{"compound": "amorphous InGaZnO4 containing an O_i defect", "system": "at a site where it rests at charge 0 as a peroxide ion, with O bonded to Ga at 1.87 Å, Zn at 2.24 Å, and O bonded to Zn at 2.02 Å, Zn at 2.17 Å, In at 2.31 Å", "method": "HISS", "remark": "a learned potential made the glass; not checked against measurements, and a related check on crystals missed; one site in one model; includes a lasting rearrangement of the glass", "transition level below conduction band (0/-2) [eV]": 1.36, "transition level above valence band (0/-2) [eV]": 2.19}